With PET-OMat-S (machine-learned potential), we obtain for rhombohedral BaSiO₃ (barium metasilicate) (R3̄m, rhombohedral) (+1.2% biaxial strain in the (11-20) plane) an average volume per atom of 12.5 Å3/atom.
Calculations on SrLuAgSe3 (Cmcm) (on the lattice of SrLaAgSe3) with r2SCAN yield an average electronic part of the relative permittivity of 6.273 and a directionally averaged long-wavelength refractive index of 2.505.
With PBEsol, we obtain for rhombohedral BaSrSe₂O₆ (R3̄, rhombohedral) (remark: doubtful) a me* of 1.77 mₑ.
Calculations on orthorhombic CdSnGeO₄ (Pmc2₁, orthorhombic) with r2SCAN (remark: without LO-TO splitting) yield a highest optical phonon frequency at Γ of 672 1/cm.
Calculations on Sc2In2AlN5 (R-3m) with WC yield a calculated bandgap energy of 1.32 eV.
Calculations on monoclinic Sr₃Ca₃Pt₃Ag₂Au (C2, monoclinic) (+1.2% biaxial strain in the (100) plane) with r2SCAN yield a lowest zone-center optical phonon frequency (negative if imaginary) of 51.20 1/cm.
Calculations on orthorhombic Ge₅Si₂C (Cmm2, orthorhombic) (at 16 GPa) with SCAN+rVV10 yield a near-Fermi-level density of states (DOS, window half-width ≈ 0.2 eV) of 0.036 states/eV per atom.
Calculations on monoclinic Sb₄Se₄TeS (P2/m, monoclinic) (-1.5% biaxial strain in the (001) plane) with MACE-MPA-0+D3(BJ) (machine-learned potential) (remark: without LO-TO splitting) yield a highest optical phonon frequency at Γ of 213 1/cm.
Calculations on Ta2NbWC3 (R3m) with PBEsol yield an elastic stiffness coefficient c33 of 527.6 GPa, an elastic stiffness coefficient c44 of 143.9 GPa, a Hill-averaged Poisson ratio of 0.280, a longitudinal sound velocity vl (polycrystalline) of 6.220 km/s, a polycrystalline shear wave velocity of 3.440 km/s and a Debye temperature derived from elastic moduli of 500.6 K.
With SevenNet-0 (machine-learned potential), we obtain for hexagonal Ta₂VC (P6₃/mmc, hexagonal) (on the lattice of Ta2AlC) (remark: without LO-TO splitting) a highest optical phonon frequency at Γ of 612 1/cm.
Calculations on rhombohedral Lu₂OSeF₂ (R3̄m, rhombohedral) with PBEsol (remark: without LO-TO splitting) yield a highest optical phonon frequency at Γ of 530 1/cm.
Calculations on orthorhombic W₅Ag (Cmmm, orthorhombic) with r²SCAN+SOC yield a near-Fermi-level density of states (DOS, window half-width ≈ 0.4 eV) of 0.719 states/eV per atom.
With SG4, we obtain for tetragonal Sc₂ZnSi₂ (P4/mbm, tetragonal) a near-Fermi-level density of states (DOS, window half-width ≈ 0.2 eV) of 0.270 states/eV per atom.
With PBEsol, we obtain for rhombohedral Li₂B (R3̄m, rhombohedral) an average volume per atom of 14.2 Å3/atom.
Calculations on orthorhombic TiNbC₂ (Pmm2, orthorhombic) (on the lattice of WNbC2) with LDA (VWN) yield a calculated bandgap energy of 0.00 eV.
With r2SCAN, we obtain for orthorhombic Ag₂CdPbS₂Se₂ (Fmm2, orthorhombic) (+3.6% shear strain between [100] and [010]) (remark: without LO-TO splitting) a highest optical phonon frequency at Γ of 267 1/cm.